Compound; Space group; System; Method; Remark; Result
titanium disilicide; Fddd, no. 70; freestanding 0.87 nm thick membrane with (111) surface orientation, made, a the shortest and c the longest lattice parameter, 14-atomic-layer film, Si-terminated top and bottom by a cut 0.28 Å above the next Si layer, H coverage of 4.4 atoms/nm² as an ordered layer on the top face; RPBE on rescaled r²SCAN geometries; this method missed its lab check on elements' work functions; average work function of the top and bottom surfaces 4.68 eV
ScAl2; Fd-3m, no. 227; free-standing wire, 1.19 nm across and running along [110],, modeled as a periodic Al22Sc11 cell of 33 atoms; r2SCAN; "this method missed its lab check on elements' work functions; magnetic here, unlike the bulk, perhaps spuriously"; work function Φ 3.91 eV
C* adlayer on Al/Cu-terminated θ-CuAl2(101); -; A = 1.41 nm²; rev-vdW-DF2; "the surface itself rearranges; may be far too high, as forms that rebuild the surface were set aside"; "work function at a coverage of 8.5 per nm² 4.10 eV; layer-averaged Bader charge of the adsorbates at a surface density of 8.5 nm⁻² -2.55 e"
an adlayer of CH3 on Al/Cu-terminated η2-CuAl(001) (axes b < c < a); -; 1.23 nm² cell; rev-vdW-DF2; the surface itself rearranges; "work function at a coverage of 9.7 per nm² 4.67 eV; layer-averaged Bader charge of the adsorbates at a surface density of 9.7 nm⁻² -0.65 e"
scandium trialuminide; Pm-3m, no. 221; freestanding 1.3 nm thick membrane with (110) surface orientation, made, 9 atomic planes, Al termination on each side, ordered F adsorption on the top surface at 4.2 atoms nm⁻²; RPBE on rescaled r²SCAN geometries; this method missed its lab check on elements' work functions; average work function of the top and bottom surfaces 3.96 eV
IrAl3; P63/mmc, no. 194; free-standing wire, 0.79 nm across and running along [10-10],, modeled as a periodic Al18Ir6 cell of 24 atoms; RPBE on rescaled r²SCAN geometries; this method missed its lab check on elements' work functions; work function Φ 4.30 eV
PtSi; Pnma; free-standing 0.98 nm diameter [100] nanowire, 28 atoms per repeat, as Pt14Si14; r2SCAN; "this method missed its lab check on elements' work functions; partly reconstructed from the ideal cut"; work function Φ 4.84 eV
CH3O adlayer on Al-terminated tetragonal D0₂₃ ZrAl3(110); -; A = 1.47 nm²; rev-vdW-DF2; "the surface itself rearranges; at best metastable in rev-vdW-DF2; may be far too high, as forms that rebuild the surface were set aside"; "work function at a coverage of 12.2 per nm² 2.60 eV; layer-averaged Bader charge of the adsorbates at a surface density of 12.2 nm⁻² -0.91 e; work function at a coverage of 16.3 per nm² 3.35 eV; layer-averaged Bader charge of the adsorbates at a surface density of 16.3 nm⁻² -0.91 e"